Calculated properties

crystal; case; functional; remark; result
dangling bond of O3≡Si• type near the Si(110)/SiO2 interface; 4.3 Å into the amorphous SiO2 from interface 2, total charge 0, reaction: Si• + NH3 → Si-NH2 + H; LC-ωPBE; "one path at one site in one model; the bonds that change differ from those named; an end point may not be fully relaxed; not checked against measurements"; activation energy of the reverse reaction 0.50 eV
Si(100)-(2×1):Cl with one Cl on each dimer atom; "etch step Cl(g) → Cl (on its neighbour Si), with none of the surface's bonds parted (the first reaction of Cl• near the Si-Si back bond of (*O)(*Si)(*SiCl)SiCl; O inserted in one of its back bonds), 1.18 nm² cell"; rev-vdW-DF2//r2SCAN+rVV10; "r2SCAN+rVV10 missed its lab check on barriers; a structure isn't fully relaxed; another bond may react more easily; its electronic state is in doubt; semilocal DFT tends to lower or remove radicals' barriers; the etchant has already bound at the start; the path was followed in a higher electronic state; the saddle covers only part of the step; the saddle may be that of another motion"; E_a,rev 0.07 eV
intact C-O bond near the SiO2/4H-SiC interface on the (1-100) face; 0.4 Å into the amorphous SiO2 from interface 1, total charge 0, reaction: C-O + H2O → C-OH + H-O; r2SCAN+rVV10; "one path at one site in one model; may include a change elsewhere in the stack; the products have a lower arrangement; not checked against measurements"; activation energy of the reverse reaction 1.30 eV
Cl-covered Si(001)-2×1, strained by +3.0% in its plane; "reaction C (second layer) + Si (top layer) → C (top layer) + Si (second layer) (direct exchange between the top two layers; the two bonded atoms swap places directly, with no adatom or vacancy to help), 2.51 nm² cell"; HSE06-D3(BJ)//r2SCAN+rVV10; not checked against measurements; reverse activation energy, taken as the largest rise from a minimum to a saddle point 1.35 eV